Computed values

At the hybrid DFT (HSE06) level, BaCdGeS4 (space group P21/m) shows a strong optical absorption onset E_onset at 10 μm⁻¹ of 4.207 eV, a R at 589 nm of 16.55 %, a real refractive index (589 nm) of 2.372, an imaginary part of the refractive index at 589 nm of 0.000, a real refractive index (193 nm) of 2.575 and an imaginary part of the refractive index at 193 nm of 1.637.
At the TM level, Cu₂CdSiTe₄ (space group Fmm2) shows a strong optical absorption onset E_onset at 10 μm⁻¹ of 1.545 eV, a R at 589 nm of 33.48 %, a real refractive index (589 nm) of 3.522, an imaginary part of the refractive index at 589 nm of 0.854, a real refractive index (193 nm) of 1.563 and an imaginary part of the refractive index at 193 nm of 2.327.
According to DFT (r2SCAN), alpha-BiTaO₄ has a strong optical absorption onset E_onset at 10 μm⁻¹ of 4.246 eV, a R at 589 nm of 17.57 %, a real refractive index (589 nm) of 2.443, an imaginary part of the refractive index at 589 nm of 0.000, a real refractive index (193 nm) of 1.999 and an imaginary part of the refractive index at 193 nm of 1.832.
When SnO2 (cassiterite, P42/mnm) is measured, the refractive index is 2.03 (at 589 nm, mean index, natural mineral). According to SCAN+rVV10, α-PbO2-type SnO₂ has a strong optical absorption onset E_onset at 10 μm⁻¹ of 4.007 eV, a R at 589 nm of 13.23 %, a real refractive index (589 nm) of 2.142, an imaginary part of the refractive index at 589 nm of 0.054, a real refractive index (193 nm) of 2.268 and an imaginary part of the refractive index at 193 nm of 0.641.
In the lab, unstrained CdTe (F-43m) shows a refractive index of 2.74 (at 1550 nm). According to HSE12s, cinnabar CdTe (space group P3121) (+3.6% shear strain between [11-20] and [0001]) has a strong optical absorption onset E_onset at 10 μm⁻¹ of 2.887 eV, a R at 589 nm of 31.72 %, a real refractive index (589 nm) of 3.559, an imaginary part of the refractive index at 589 nm of 0.254, a real refractive index (193 nm) of 1.493 and an imaginary part of the refractive index at 193 nm of 2.422.
According to MVS, V₂Se₅ (space group Pmmn) has a strong optical absorption onset E_onset at 10 μm⁻¹ of 0.835 eV, a R at 589 nm of 33.35 %, a real refractive index (589 nm) of 3.344, an imaginary part of the refractive index at 589 nm of 1.094, a real refractive index (193 nm) of 1.119 and an imaginary part of the refractive index at 193 nm of 1.072.
At the DFT (r2SCAN) level, Lu2NbVO8 (space group C2) (at 3 GPa) shows a strong optical absorption onset E_onset at 10 μm⁻¹ of 3.439 eV, a R at 589 nm of 17.47 %, a real refractive index (589 nm) of 2.437, an imaginary part of the refractive index at 589 nm of 0.000, a real refractive index (193 nm) of 2.316 and an imaginary part of the refractive index at 193 nm of 1.075.
According to DFT (r2SCAN), CuPN₂ (space group I4̄2d) (-2.4% uniaxial strain along [001]) has a strong optical absorption onset E_onset at 10 μm⁻¹ of 3.534 eV, a R at 589 nm of 18.93 %, a real refractive index (589 nm) of 2.540, an imaginary part of the refractive index at 589 nm of 0.000, a real refractive index (193 nm) of 2.191 and an imaginary part of the refractive index at 193 nm of 0.980.
According to DFT (PBEsol), Pb5ZnS3Te3 (space group P3m1) has a strong optical absorption onset E_onset at 10 μm⁻¹ of 1.152 eV, a R at 589 nm of 60.52 %, a real refractive index (589 nm) of 5.979, an imaginary part of the refractive index at 589 nm of 3.446, a real refractive index (193 nm) of 1.201 and an imaginary part of the refractive index at 193 nm of 1.830.
Experimentally, Cu2ZnGeS4 (phase not stated) at ambient pressure has a refractive index of 2.65 (at 886 nm, at photon energy 1.4 eV). At the DFT (PBEsol) level, Cu₂ZnGeS₄ (space group Pmn2₁) (at 12 GPa) shows a strong optical absorption onset E_onset at 10 μm⁻¹ of 2.498 eV, a R at 589 nm of 29.20 %, a real refractive index (589 nm) of 3.322, an imaginary part of the refractive index at 589 nm of 0.295, a real refractive index (193 nm) of 2.524 and an imaginary part of the refractive index at 193 nm of 1.980.
At the hybrid DFT (HSE06) level, Y₆ScGaN₈ (space group P2/m) shows a strong optical absorption onset E_onset at 10 μm⁻¹ of 2.295 eV, a R at 589 nm of 26.93 %, a real refractive index (589 nm) of 3.132, an imaginary part of the refractive index at 589 nm of 0.272, a real refractive index (193 nm) of 2.478 and an imaginary part of the refractive index at 193 nm of 0.981.
At the r²SCAN+D3(BJ) level, Hf3TiSe8 (space group R-3m) shows a strong optical absorption onset E_onset at 10 μm⁻¹ of 1.493 eV, a R at 589 nm of 45.09 %, a real refractive index (589 nm) of 3.042, an imaginary part of the refractive index at 589 nm of 2.413, a real refractive index (193 nm) of 1.925 and an imaginary part of the refractive index at 193 nm of 1.669.
According to r²SCAN+rVV10, 2H-WTe₂ (space group P6₃/mmc) (+1.5% uniaxial strain along [11-20]) (remark: doubtful) has a strong optical absorption onset E_onset at 10 μm⁻¹ of 1.413 eV.
Measurements on unstrained GeSe2 (phase not stated) find a refractive index of 3.32 (at 589 nm, greatest principal value). According to SCAN, GeSe2 (space group P41212) (+1.5% shear strain between [100] and [001]) has a strong optical absorption onset E_onset at 10 μm⁻¹ of 2.100 eV, a R at 589 nm of 34.95 %, a real refractive index (589 nm) of 3.827, an imaginary part of the refractive index at 589 nm of 0.482, a real refractive index (193 nm) of 1.944 and an imaginary part of the refractive index at 193 nm of 1.837.
At the DFT (PBEsol) level, Ba₃V₂O₈ (space group R3̄m) shows a strong optical absorption onset E_onset at 10 μm⁻¹ of 3.951 eV, a R at 589 nm of 15.08 %, a real refractive index (589 nm) of 2.270, an imaginary part of the refractive index at 589 nm of 0.000, a real refractive index (193 nm) of 2.489 and an imaginary part of the refractive index at 193 nm of 1.097.
According to hybrid DFT (HSE06), Bi₂Se₃ (space group P2₁/m) has a strong optical absorption onset E_onset at 10 μm⁻¹ of 1.986 eV, a R at 589 nm of 44.64 %, a real refractive index (589 nm) of 4.919, an imaginary part of the refractive index at 589 nm of 0.715, a real refractive index (193 nm) of 0.800 and an imaginary part of the refractive index at 193 nm of 1.437.
In the lab, unstrained MgSe (halite type, Fm-3m) shows a refractive index of 2.48 (at 589 nm). At the mBJ level, zinc-blende MgSe (space group F4̄3m) (+1.5% biaxial strain in the (001) plane) shows a strong optical absorption onset E_onset at 10 μm⁻¹ of 5.005 eV, a R at 589 nm of 12.13 %, a real refractive index (589 nm) of 2.069, an imaginary part of the refractive index at 589 nm of 0.000, a real refractive index (193 nm) of 2.844 and an imaginary part of the refractive index at 193 nm of 1.890.
According to DFT (PBEsol), Rb₃IrH₆ (space group Fm3̄m) (at 3 GPa) has a strong optical absorption onset E_onset at 10 μm⁻¹ of 4.442 eV, a R at 589 nm of 12.02 %, a real refractive index (589 nm) of 2.061, an imaginary part of the refractive index at 589 nm of 0.000, a real refractive index (193 nm) of 1.957 and an imaginary part of the refractive index at 193 nm of 1.449.
At the DFT (r2SCAN) level, wurtzite-derived β-CuGaO₂ (-0.8% uniaxial strain along [001]) shows a strong optical absorption onset E_onset at 10 μm⁻¹ of 2.308 eV, a R at 589 nm of 16.17 %, a real refractive index (589 nm) of 2.252, an imaginary part of the refractive index at 589 nm of 0.412, a real refractive index (193 nm) of 1.889 and an imaginary part of the refractive index at 193 nm of 0.694.
At the DFT (PBEsol) level, K₂TiBr₄I₂ (space group C2/m) (at 3 GPa) shows a strong optical absorption onset E_onset at 10 μm⁻¹ of 1.237 eV, a R at 589 nm of 22.16 %, a real refractive index (589 nm) of 2.051, an imaginary part of the refractive index at 589 nm of 1.109, a real refractive index (193 nm) of 2.357 and an imaginary part of the refractive index at 193 nm of 0.659.
At the HSEsol level, Sr₅BiPO₂ (space group Cm) shows a strong optical absorption onset E_onset at 10 μm⁻¹ of 2.286 eV, a R at 589 nm of 27.93 %, a real refractive index (589 nm) of 3.213, an imaginary part of the refractive index at 589 nm of 0.288, a real refractive index (193 nm) of 1.383 and an imaginary part of the refractive index at 193 nm of 1.371.
At the HSE06+D3 level, CFN (space group I4mm) (at 2 GPa) shows a strong optical absorption onset E_onset at 10 μm⁻¹ of 8.998 eV, a R at 589 nm of 3.866 %, a real refractive index (589 nm) of 1.490, an imaginary part of the refractive index at 589 nm of 0.000, a real refractive index (193 nm) of 1.640 and an imaginary part of the refractive index at 193 nm of 0.000.
At the DFT (r2SCAN) level, Ge₂C₃ (space group C2/m) (on the lattice of Si2C3) shows a strong optical absorption onset E_onset at 10 μm⁻¹ of 2.829 eV, a R at 589 nm of 29.65 %, a real refractive index (589 nm) of 3.390, an imaginary part of the refractive index at 589 nm of 0.043, a real refractive index (193 nm) of 3.314 and an imaginary part of the refractive index at 193 nm of 1.973.
According to DFT (PBEsol), AgH₂OCl (space group Pmma) (+2% biaxial strain in the (001) plane) has a strong optical absorption onset E_onset at 10 μm⁻¹ of 3.747 eV, a R at 589 nm of 12.01 %, a real refractive index (589 nm) of 2.060, an imaginary part of the refractive index at 589 nm of 0.017, a real refractive index (193 nm) of 1.938 and an imaginary part of the refractive index at 193 nm of 0.659.
At the r²SCAN+D3(BJ) level, AgHgS (space group Ima2) shows a strong optical absorption onset E_onset at 10 μm⁻¹ of 1.913 eV, a R at 589 nm of 36.82 %, a real refractive index (589 nm) of 3.897, an imaginary part of the refractive index at 589 nm of 0.833, a real refractive index (193 nm) of 1.522 and an imaginary part of the refractive index at 193 nm of 1.736.
According to hybrid DFT (HSE06), PtSi₂O₄ (space group P2₁/c) has a strong optical absorption onset E_onset at 10 μm⁻¹ of 3.718 eV, a R at 589 nm of 16.90 %, a real refractive index (589 nm) of 2.396, an imaginary part of the refractive index at 589 nm of 0.005, a real refractive index (193 nm) of 2.747 and an imaginary part of the refractive index at 193 nm of 0.776.
According to MGGAC, CaSiN₂ (space group P4/nmm) has a strong optical absorption onset E_onset at 10 μm⁻¹ of 4.022 eV, a R at 589 nm of 14.26 %, a real refractive index (589 nm) of 2.213, an imaginary part of the refractive index at 589 nm of 0.025, a real refractive index (193 nm) of 2.494 and an imaginary part of the refractive index at 193 nm of 0.706.
According to HSEsol, Ca2Ga2O5 (space group Ima2) (+1.2% uniaxial strain along [010]) has a strong optical absorption onset E_onset at 10 μm⁻¹ of 5.412 eV, a R at 589 nm of 8.995 %, a real refractive index (589 nm) of 1.857, an imaginary part of the refractive index at 589 nm of 0.000, a real refractive index (193 nm) of 2.164 and an imaginary part of the refractive index at 193 nm of 0.271.
According to SCAN, BaHfAs2O8 (space group P-3m1) has a strong optical absorption onset E_onset at 10 μm⁻¹ of 5.677 eV, a R at 589 nm of 8.284 %, a real refractive index (589 nm) of 1.808, an imaginary part of the refractive index at 589 nm of 0.000, a real refractive index (193 nm) of 2.353 and an imaginary part of the refractive index at 193 nm of 0.523.
According to hybrid DFT (HSE06), Na₂SnSeTe (space group P2₁/m) (remark: doubtful) has a strong optical absorption onset E_onset at 10 μm⁻¹ of 1.750 eV and a R at 589 nm of 34.73 %.
According to hybrid DFT (HSE06), In3Al2As3Sb2 (space group Imm2) has a strong optical absorption onset E_onset at 10 μm⁻¹ of 2.166 eV, a R at 589 nm of 35.13 %, a real refractive index (589 nm) of 3.869, an imaginary part of the refractive index at 589 nm of 0.389, a real refractive index (193 nm) of 1.185 and an imaginary part of the refractive index at 193 nm of 2.426.
At the DFT (PBEsol) level, Sr₂SH₂ (space group P3̄m1) (+6.75% shear strain between [1-100] and [0001]) shows a strong optical absorption onset E_onset at 10 μm⁻¹ of 3.091 eV, a R at 589 nm of 15.63 %, a real refractive index (589 nm) of 2.308, an imaginary part of the refractive index at 589 nm of 0.000, a real refractive index (193 nm) of 2.070 and an imaginary part of the refractive index at 193 nm of 1.437.